DFT results

When orthorhombic CsScO₂ (space group #61) is calculated with r2SCAN, the elongation of the equilibrium shape is 1.01, the flatness of the equilibrium shape is 1.02, the share of the equilibrium shape on its main form of face is 43 %, the mean surface energy of the equilibrium shape is 0.85 J/m², the formation energy of a 5 nm particle is -2.774 eV per atom and the sphericity of the equilibrium shape is 0.90. We ran r²SCAN+U on monoclinic Sr₂Ti₆O₁₃ (space group #12) and found that its elongation of the equilibrium shape is 1, its flatness of the equilibrium shape is 1.33, its share of the equilibrium shape on its main form of face is 19 %, its mean surface energy of the equilibrium shape is 0.97 J/m², its formation energy of a 5 nm particle is -3.230 eV per atom and its sphericity of the equilibrium shape is 0.91. When tetragonal CsSc₄Ir₁₂Zn₂Sn₂ (space group #123) is calculated with r2SCAN, the elongation of the equilibrium shape is 1, the flatness of the equilibrium shape is 5.83, the share of the equilibrium shape on its main form of face is 75 %, the mean surface energy of the equilibrium shape is 0.65 J/m², the formation energy of a 5 nm particle is -0.385 eV per atom and the sphericity of the equilibrium shape is 0.58. When trigonal Li₁₉Ga₈C₄₈ (space group #156) is calculated with r²SCAN+rVV10, the elongation of the equilibrium shape is 1, the flatness of the equilibrium shape is 8.98, the share of the equilibrium shape on its main form of face is 83 %, the mean surface energy of the equilibrium shape is 0.57 J/m² and the sphericity of the equilibrium shape is 0.46.